First-principles data

Compound	Case	Theory	Mean frequency-normalised phonon broadening at 300 K from Boltzmann transport with the PBEsol functional [%]	Fraction of lattice thermal conductivity due to wave-like tunneling at 300 K from the Boltzmann transport equation with PBEsol [%]
rock-salt nickel oxide	temperature: 300, grain: 20	Boltzmann equation in PBEsol	2.05	1.33